Calculations on the gas-phase dissociative electron attachment e⁻ + CF3CF=CH2 → CF3CFCH⁻ + H (parent molecule: 2,3,3,3-tetrafluoropropene) with B2GP-PLYP-D3(BJ)//ωB97X-D3(BJ) (remark: not checked against measurements) yield a 0 K thermochemical threshold energy of 2.63 eV.
Calculations on the product complex of the gas-phase ligand exchange Cu(iPr-amd) + AlH3 → CuH + AlH2(iPr-amd) (singlet; iPr-amd: N,N'-diisopropylacetamidinate) with ωB97X-D3(BJ) yield an order of the additional carbon-aluminum bond between the two reacting species from Mayer analysis of 0.13 and a Hirshfeld fragment charge (first reactant) of 0.21 e.
Calculations on interstitial C in alpha-quartz SiO2 in P3221 (in its lowest form at each charge) with DD-r2SCAN (remark: the supercell may bias an open shell's anisotropy; not checked against measurements) yield a change in formation energy per unit tensile biaxial strain in the (001) plane for charge state -1 with the Fermi level at the valence band maximum of -53 meV/%, a strain derivative of the defect formation energy for uniaxial stress along [100] (tensile strain positive), charge state -1, E$_F$ at the VBM, minimum over defect orientations of -58 meV/% and a maximum strain derivative of the defect formation energy over orientations, uniaxial tension along [100], charge state -1, Fermi level at the VBM of 14 meV/%.
With ωB97M-V/SMD//B3LYP-D4 with no outer waters, we obtain for the aqueous conversion of [Sb(H2SiO4)(OH)2(H2O)]⁻ (seesaw, singlet, ligand bound by 1 O, protonated at O ×2) to [Sb(H3SiO4)(OH)3]⁻ (seesaw, singlet, ligand bound by 1 O, protonated at O ×3) (balanced by liquid water; ligand, in any protonation state: silicate) (remark: not checked against measurements) a standard free energy change ΔG° at 25 °C of -8.3 kJ/mol.